Calculated properties

β-Si<sub>3</sub>N<sub>4</sub>, substitutional Al impurity at the Si site, lowest-energy structure taken separately for each charge | DD-r²SCAN (remark: the supercell may bias an open shell's anisotropy; not checked against measurements) | strain derivative of the formation energy in charge state 0 under tensile biaxial strain in the (001) plane: -176 meV/% | strain derivative of the defect formation energy for uniaxial stress along [100] (tensile strain positive), charge state 0, minimum over defect orientations: -67 meV/% | strain derivative of the defect formation energy for uniaxial stress along [100] (tensile strain positive), charge state 0, maximum over defect orientations: -27 meV/%
Ge:Sb (Fd-3m, [Sb] = 6.8×10²⁰ cm⁻³, 1.56% of Ge sites), periodic dopants in charge state q = 0, undoped lattice parameters from r2SCAN, w/o SOC, CB edge taken as E<sub>c</sub>(L) | HSE06 on r²SCAN geometries (remark: this method missed its lab check) | rigid-band blue shift of the absorption edge of the undoped host at the same electron density: 0.461 eV | rigid-band electron optical effective mass of the undoped host at equal carrier density: 0.167 m₀ | ħω_p (unscreened, undoped host in the RBA, equal electron density): 2.37 eV
dissociation of SiH<sub>2</sub>I* into SiHI* and H* on the Si-terminated TiSi(210) surface (lattice parameters b < c < a) | harmonic transition-state theory on rev-vdW-DF2 (remark: this method missed its lab check on barriers) | log10 k<sub>fwd</sub> (s⁻¹) at 200 °C: 8.7 | log10 k<sub>fwd</sub> (s⁻¹) at 300 °C: 9.4 | log10 k<sub>fwd</sub> (s⁻¹) at 400 °C: 9.9 | base-10 logarithm of the per-site reverse rate constant in s⁻¹ at 300 °C and unit coverages: 9.8
clean Ru(0001), reaction C5H14NSi* + NH3 → SiMe3(NMe2) + NH2* at a full inhibitor layer of (dimethylamino)trimethylsilane (bound by SiMe3(NMe2) → SiC5H14N* + ½ H2; 1.9 per nm²), 1.57 nm² surface unit cell | RPBE//r²SCAN+rVV10 (remark: r2SCAN+rVV10 missed its lab check on layers' densities and losses) | activation barrier from the adsorbed state: 1.49 eV | apparent activation energy relative to the separated reactants: 1.55 eV | E(adsorbed products) − E(separated reactants): -0.02 eV | overall reaction energy, separated reactants to separated products: -1.12 eV | energy of desorption of the volatile product: -1.10 eV
AlH(CH<sub>3</sub>) adsorbed on (110)-oriented, Al/Ni-terminated NiAl after prior adsorption of 8.5 CO per nm², 0.94 nm² surface supercell | RPBE//rev-vdW-DF2 (remark: the same calculation in rev-vdW-DF2 missed its lab check on clean surfaces; the layer rearranges into a higher form than its reference, and a lower one may exist) | formation energy referenced to solid aluminum and CH<sub>4</sub> gas: 1.18 eV
gas-phase dissociative electron attachment e⁻ + Ge(iPr)Cl3 → Ge(iPr)Cl2 + Cl⁻ | r²SCAN-D4//ωB97X-D3(BJ) (remark: not checked against measurements) | reaction threshold energy from thermochemistry at 0 K: 0.36 eV
Al-substituted polar orthorhombic HfO<sub>2</sub> with Al on 6.25% of cation sites and 1.56% of the O sites vacant to compensate it, ε<sub>xx</sub> = ε<sub>yy</sub> = -3% referred to the polar phase's (001) plane, this phase's own lowest-energy orientation, one SQS realization, Hf<sub>30</sub>Al<sub>2</sub>O<sub>63</sub> | LDA (remark: not checked against measurements) | minimum pseudocubic lattice parameter: 4.810 Å | intermediate pseudocubic lattice parameter: 5.012 Å | length of the longest pseudocubic cell edge: 5.223 Å
gas-phase reaction H2O + cyclo[OSiH2OSiH2OSiH2] → HOSiH2OSiH2OSiH2OH, second reactant: a molecular model of a siloxane ring of three Si; surface modeled: silica | transition-state theory with Eckart tunneling on ωB97M-V//ωB97X-D3(BJ) (remark: not checked against measurements) | log₁₀ reaction probability per collision (100 °C, high-pressure limit): -18.4 | log₁₀ reaction probability per collision (200 °C, high-pressure limit): -15.3 | log₁₀ reaction probability per collision (300 °C, high-pressure limit): -13.3 | log₁₀ reaction probability per collision (400 °C, high-pressure limit): -11.8
gas-phase reaction e + GeH<sub>2</sub>(OH<sub>2</sub>) → GeH(OH<sub>2</sub>) + H⁺ + 2e | B2GP-PLYP-D3(BJ)//ωB97X-D3(BJ) (remark: not checked against measurements) | reaction threshold energy from thermochemistry at 0 K: 16.49 eV
scission of surface-bound Si(CH<sub>3</sub>)<sub>3</sub> into surface-bound Si(CH<sub>3</sub>)<sub>2</sub> and CH<sub>3</sub> on Mo(110) | rev-vdW-DF2 (remark: not checked against measurements) | reaction energy with each species adsorbed separately: -0.39 eV
clean (001)-oriented C54 TiSi<sub>2</sub> surface, surface Ti atom (bonded to H and 7 Si, and to C and Ga of the adsorbate; level with the adsorbate-free surface's top heavy atom) beside reacted GaEt3 (split into C4H10Ga (on Si and Ti) and C2H5 (on Si and Ti)), coverage = 0.64/nm2 | RPBE ΔSCF on r²SCAN+rVV10 geometries (remark: its lab check passed, but had no case like this; the thin slab distorts; the surface is metastable, as it has a lower form; its calibration, in a metal, may not carry over; other products may be lower) | Ti 2p3/2 XPS peak position on a Fermi-referenced binding-energy scale calibrated with one measured line: 453.84 eV
monoclinic HfO<sub>2</sub> [P2<sub>1</sub>/c], substitutional Fe impurity at the Hf site, charge -1, spin 5/2, about C1 symmetry, nucleus: O with 3 Hf at 2.13 to 2.24 Å and 1 Fe at 2.17 Å, 2.17 Å from the atom with the most spin | HSE | ¹⁷O principal hyperfine coupling constant (smallest in magnitude): -5.96 MHz | intermediate-magnitude principal value of the ¹⁷O hyperfine tensor: -6.57 MHz | principal component of A(¹⁷O) with the largest absolute value: -12.8 MHz | A<sub>iso</sub>^core(¹⁷O): 1.78 MHz
C [Fd-3m], C PKA, single 32.6 eV recoil event, 4 C nearest neighbours, 184-atom supercell at 0 K, initial velocity ~3° from [-1-1-1] and 69° from the vector to one of those neighbours, aimed to miss the C atom 4.6 Å ahead by 0.2 Å | r²SCAN molecular dynamics | PKA kinetic energy at t = 2.46 fs: 28.01 eV | PKA kinetic energy at t = 3.47 fs: 24.93 eV | PKA kinetic energy at t = 5.06 fs: 19.72 eV | PKA kinetic energy at t = 7.44 fs: 12.29 eV | PKA kinetic energy at t = 11.22 fs: 5.18 eV | PKA kinetic energy at t = 16.89 fs: 2.46 eV
clean W(110), surface W atom (bonded to 10 W, and to Si of the adsorbate; 0.1 Å above the adsorbate-free surface's top heavy atom; one of 3 alike) beside reacted Si(nPr)Cl3 (split into C3H7Si (on W) and 3 × Cl (on W)), coverage = 0.88/nm2 | r²SCAN on r²SCAN+rVV10 geometries (remark: other products may be lower) | W Bader charge (ground state): 0.10 e | Bader charge of W with the core hole (hole charge included): -0.50 e | highest minus lowest initial-state W 4f7/2 core-level shift (CLS) among like atoms: 0.40 eV
glassy Al<sub>2</sub>O<sub>3</sub>, one Kr atom, most favorable site in one cell, center to nearest glass atom 2.5 Å before insertion, shortest contact after insertion 2.72 Å for Kr–O, no thermal motion | r²SCAN+rVV10 (remark: a learned potential made the glass; bonds of the glass change) | highest harmonic vibrational wavenumber of the guest in the rigid glass: 180 cm-1 | 2nd highest harmonic frequency from the guest-only partial Hessian: 160 cm-1 | 3rd largest harmonic wavenumber of the guest species with the host immobilized: 130 cm-1
Si(100)-(2×1), with one NH2 and one H on each dimer, and every NH2 on the same side of the row, etch step (*Si)2(*SiH)Si(NH2) + HF(g) + H2O(g) → (*Si)(*SiH)SiF(NH2) + *SiH + H2O(g) (HF breaking the Si-Si back bond, with H2O as the proton's relay), 1.18 nm² cell | rev-vdW-DF2//r²SCAN+rVV10 (remark: r2SCAN+rVV10 missed its lab check on barriers) | activation energy from the adsorbed state: 1.86 eV | E<sub>TS</sub> (relative to separated reactants): 0.60 eV | reverse activation energy relative to the adsorbed products: 1.57 eV
InGaZnO<sub>4</sub> [P2/m], W–vacancy defect pair (W<sub>In</sub>–v<sub>Ga</sub>), Ga and Zn ordered in rows, charge +2, spin 1, on the In site with 6 O at a mean 2.19 Å, about C1 symmetry, nucleus: Ga with 5 O at 1.82 to 2.16 Å, 2.16 Å from the atom with the most spin | r²SCAN on HSE06 geometries (remark: the isotropic part lacks core polarization; in a test radical the isotropic part was over 25% off the all-electron value) | gallium-69 contact hyperfine constant: -27.2 MHz | anisotropic part (A∥ − a<sub>iso</sub>)/2 of the ⁶⁹Ga hyperfine interaction: -0.47 MHz
C on Si's site near the interface of SiO2 on the polar faces of 4H-SiC, 3.8 Å into the 4H-SiC from interface 2, the C face, (000-1), of 4H-SiC against SiO2, at a site bonded to 4 C | TASK (remark: one site in one model; shallow levels aren't counted) | stable charge state across the 4H-SiC band gap: 0.00 e
(Nb, N) co-substituted perovskite SrTiO<sub>3</sub> (1 Nb on Ti sites and 1 N on O sites per 4 formula units), stress-free P1 cell, most stable ordering found, pseudocubic frame with a ≤ b ≤ c, single-domain state at 0 K, strain held fixed | GGA-PBEsol (remark: the same calculation in r2SCAN+rVV10 missed its lab check; a very soft mode makes the permittivity uncertain along one axis; functionals disagree on whether it's polar; the cell is polar, so this may be a frozen ferroelectric's response; omits the quantum motion that keeps real SrTiO3 non-polar) | minimum principal static relative permittivity: 43.8 | second-largest principal static dielectric constant: 530 | ε<sub>static</sub> (largest eigenvalue): 600
CH<sub>3</sub>NH<sub>2</sub>/RuAl(100) (Al-terminated) | optB88-vdW//rev-vdW-DF2 (remark: the same calculation in rev-vdW-DF2 missed its lab check on binding energies; the program warned about an electronic state) | Gibbs adsorption energy within the harmonic approximation at 200 °C and 10 Pa: 0.12 eV | Gibbs adsorption energy within the harmonic approximation at 300 °C and 10 Pa: 0.36 eV | Gibbs adsorption energy within the harmonic approximation at 400 °C and 10 Pa: 0.60 eV
zinc-blende SiGe [F-43m], interstitial H, an ordered alloy, in the lowest form on its migration path | GGA-PBEsol (remark: not checked against measurements) | relaxation volume (charge state +1, electron reservoir at the VBM): 11.1 Å3 | relaxation volume (charge state +1, electron reservoir at the CBM): 8.0 Å3
clean Cu(111), Br atom (bonded to 3 Cu of the surface) of reacted HBr (split into Br (on Cu) and H (on Cu)), coverage = 1.14/nm2 | r²SCAN on r²SCAN+rVV10 geometries (remark: other products may be lower) | Br Bader charge (ground state): -0.44 e | Bader charge of Br with the core hole (hole charge included): 0.02 e | gain in QTAIM electron population of the adsorbate due to the core hole (exaggerates the charge transfer): 0.54
rutile TiO<sub>2</sub> [P4<sub>2</sub>/mnm], substitutional Ga impurity at the Ti site | r²SCAN | d<sub>min</sub>(Ga–O), q = +1: 1.85 Å | distance of the Ga atom from the lattice site, charge +1: 0.26 Å | d<sub>min</sub>(Ga–O), q = 0: 1.96 Å | distance of the Ga atom from the lattice site, charge 0: 0.03 Å | d<sub>min</sub>(Ga–O), q = -1: 1.97 Å | distance of the Ga atom from the lattice site, charge -1: 0.00 Å
the reactant complex of the gas-phase oxidative addition Rh(MeCp) + HCl → RhH(MeCp)Cl, triplet | ωB97X-D3(BJ) | entropy change from the isolated reactants at 298 K and 1 bar: -113.2 J/(mol K) | Hirshfeld charge of the first reactant fragment: -0.16 e | sum of atomic spin populations over the first reactant: 1.94